Calculated properties

formula & system & theory & remark & Bader charge of the Cd atom in charge state +1 [e] & Bader charge of the Cd atom in charge state -1 [e] & Bader charge of the Cd atom in charge state -3 [e] \\
\hline
cubic yttrium oxide & Cd substituting for Y, Wyckoff 8a site, 6-fold coordinated by O, mean neighbour distance 2.28 Å & r2SCAN & this charge state isn't settled & 1.40 & 1.28 & 0.11 \\